{"compound": "SnGe9Si6", "space_group": "P3m1", "system": "uniaxially strained by +1% along [0001]", "method": "PET-MAD-S 1.6 (machine-learned potential)", "ΔE vs. the undeformed cell [meV atom⁻¹]": 1.153, "σ_uniaxial (tensile > 0) [GPa]": 1.506}
{"compound": "L12 ScIr3", "space_group": "Pm-3m", "method": "PBEsol", "volume [A^3/atom]": 14.8}